Calculated properties

| crystal | space group | case | method | total iron spin population [electrons] | total gallium spin population [electrons] | total oxygen spin population [electrons] | total tin spin population [electrons] |
|---|---|---|---|---|---|---|---|
| β-Ga2O3 | C2/m | Fe on Ga's site next to Sn on Ga's site, charge +1, spin 5/2, on the Ga site with 6 O at a mean 2.00 Å and the Ga site with 6 O at a mean 2.00 Å, about C1 symmetry | r²SCAN on HSE06 geometries | 4.19 | 0.04 | 0.77 | 0.00 |